Formula  Case  Method  ⟨Er–N⟩ [Å]  Smallest intermolecular H–H separation [Å]  Shortest intermolecular C···H distance [Å]  Smallest intermolecular C–C separation [Å]
solid Er(iPr-guan)3  molecular crystal, space group P1̄, Z = 2 in the primitive cell  rev-vdW-DF2  2.357  2.19  2.77  3.50